crystal  case  functional  remark  lattice thermal conductivity perpendicular to the c axis at 300 K [W/(m K)]  κL ∥ c at 300 K [W/(m K)]
4H-SiC  Nb_C, 4H phase, Nb displaced from the quasi-cubic C site on relaxation, +1 charge state, 1×10²⁰ defects per cm³, without phonon-electron scattering  HSE06 (partly with r2SCAN force constants) + T-matrix and Boltzmann transport  the same calculation in r2SCAN missed its lab check on dopants that give free carriers; the defect's scattering is probably a little low; from a small supercell, whose images affect the defect strongly  144  133